| compound | space group | system | theory | remark | average high-frequency dielectric constant |
|---|---|---|---|---|---|
| KRbSn2O3 | R-3m | -0.8% biaxial strain in the (0001) plane | DFT (LDA) | doubtful | 6.021 |